When BaTiO3 (space group C222_1) is calculated with mBEEF (remark: doubtful: it includes the strain energy of another functional's geometry), the energy of formation is -3.40 eV/atom. In the lab, BaTiO3 (P4mm) shows a formation enthalpy of -1659.8 kJ/mol (298 K).
We ran r²SCAN on Co7Ni (space group Fm-3m) and found that its energy of formation is -0.02 eV/atom.
When NiPdSn8 (space group C222) is calculated with PET-OMat-S (machine-learned potential), the energy of formation is -0.18 eV/atom.
We ran SevenNet-0+D3(BJ) (machine-learned potential) on SnPtS3Se (space group Cm) and found that its energy of formation is -0.45 eV/atom.
When HfRhNiSn (space group F-43m) is calculated with r2SCAN+rVV10, the energy of formation is -0.64 eV/atom.
We ran PET-OMat-S (machine-learned potential) on SnSe (space group I4/mmm) and found that its energy of formation is -0.42 eV/atom. In experiments on SnSe (Pnma), the formation enthalpy is -88.7 kJ/mol, or -0.46 eV/atom (298.15 K).
We ran HSE06 on Y3ZnGa2 (space group P-3m1) (remark: doubtful: it includes the strain energy of another functional's geometry) and found that its energy of formation is -0.60 eV/atom.
We ran PBEsol on V5Si (space group Cmmm) and found that its energy of formation is -0.27 eV/atom.
When InGaTe5 (space group Cmc21) is calculated with r²SCAN (remark: doubtful: it includes the strain energy of another functional's geometry), the energy of formation is -0.30 eV/atom.
We ran r²SCAN on Zr3Co8In (space group P3m1) (remark: doubtful: it includes the strain energy of another functional's geometry) and found that its energy of formation is -0.19 eV/atom.
We ran HSE06 on AgCuIn2Se2Te2 (space group C2) and found that its energy of formation is -0.48 eV/atom.
We ran PET-MAD-S 1.6 (machine-learned potential) on La3Al4 (space group Immm) (remark: doubtful: it relaxed to a cell whose proportions differ from the given one's by over 8%) and found that its energy of formation is -0.48 eV/atom.